Computed values

Task: estimate the LAK on r²SCAN geometries result for a Ga atom (bonded to 4 O; 2.85 Å from the defect) at an O vacancy holding one H (charge +1; as H on metal; the missing O was bonded to 2 Ga and 1 Zn; nearest metals Ga at 1.8 Å, Zn at 2.0 Å, Ga at 2.8 Å, Zn at 3.2 Å and In at 3.3 Å) in a-InGaZnO4 (remark: such values missed their lab check; a learned potential made the glass).
Answer: quadrupole coupling C_Q of ⁷¹Ga -23.8 MHz

Task: estimate the DFT (r2SCAN) result for a Ga atom (bonded to 4 O; 3.95 Å from the defect) at an O vacancy (charge 0; the missing O was bonded to 3 Ga; nearest metals Ga at 1.3 Å, Ga at 1.7 Å, Ga at 2.4 Å, Ga at 3.3 Å and Ga at 3.7 Å) in a-Ga2O3 (remark: such values missed their lab check; a learned potential made the glass).
Answer: quadrupole coupling C_Q of ⁷¹Ga 9.2 MHz and field-gradient asymmetry η 0.53